Task: estimate the MACE-MPA-0 (machine-learned potential) result for the (001) surface of Tl2HgSiSe4 (I-42m) (13.4 Å film).
Answer: surface formation energy 0.36 J m-2

Task: estimate the MS-B86bl result for the (110) AsBaPt2 surface (I-42d) (5.5 Å slab) (remark: doubtful: it includes the strain energy of another functional's geometry).
Answer: surface formation energy 0.85 J m-2

Q: What does HISS give for the (110) Al4Ni surface (I4/mmm) (5.9 Å slab) (remark: doubtful: it includes the strain energy of another functional's geometry)?
A: The surface formation energy is 1.46 J m-2.

Q: What does DFT-HSE06 give for the (010) surface of Cs2Cd2SnTe4 (C2/m) (4.6 Å film)?
A: The surface formation energy is 0.20 J m-2.

Q: What does r²SCAN+rVV10 give for the (010) CoNiSi2Ti2 surface (Pmc21) (6.9 Å slab)?
A: The surface formation energy is 2.97 J m-2.

Task: estimate the DFT-HSE06 result for the (10-10) FeNi2 surface (P-62m) (17.6 Å slab) (remark: doubtful: it includes the strain energy of another functional's geometry).
Answer: surface formation energy 2.01 J m-2

Task: estimate the DFT-HSE06 result for the (11-20) Al3RhS6 surface (R-3) (6.0 Å slab).
Answer: surface formation energy 0.58 J m-2

Q: What does r²SCAN+rVV10 give for the (110) Al2NbNi surface (P4/mmm) (4.0 Å slab)?
A: The surface formation energy is 2.08 J m-2.